aqueous [Ga(NO3)(OH)(H2O)4]⁺, octahedral, singlet, ligand bound by 1 O; ligand, in any protonation state: nitrate
functional: B3LYP-D4/C-PCM with 12 explicit outer waters
average distance between Ga and the ligand's coordinating O: 2.099 Å
average gallium–hydroxide bond distance: 1.914 Å
average gallium–water bond length: 2.013 Å
number of solute–outer water hydrogen bonds with the solute as donor: 8
no. of H-bonds accepted from outer H₂O: 5